Computed values

## GaN, As_N-H_i complex, net spin 1 μB at charge 0 and 0 μB at charge -1, in a metastable form at charge 0
r2SCAN + one-dimensional multiphonon theory with HSE06 coupling results
remark: one charge is never the lowest (negative U); such values missed their lab check badly, and real capture can be far faster
direct nonradiative multiphonon electron capture cross section at T = 300 K, initial charge state 0: 3.2e-15 cm²

## quartz (O2Si) (P3_221), O_i defect, net spin 1 μB at charge -1 and 0 μB at charge -2, in a metastable form at charge -1
HSE06 + one-dimensional multiphonon theory results
remark: from an extrapolated curve; other routes probably dominate; such values missed their lab check badly, and real capture can be far faster
hole trapping cross-section at 300 K, direct multiphonon mechanism, trap charge -2 before capture: 5e-23 cm²
hole trapping cross-section at 150 K, direct multiphonon mechanism, trap charge -2 before capture: 7.4e-24 cm²
hole trapping cross-section at 450 K, direct multiphonon mechanism, trap charge -2 before capture: 4.8e-22 cm²
hole trapping coefficient at 300 K via direct multiphonon emission, trap charge state -2 prior to capture: 2.8e-16 cm³/s
E_a of the hole-capture cross-section σ_p(T) around 300 K (initial charge state q = -2): 0.12 eV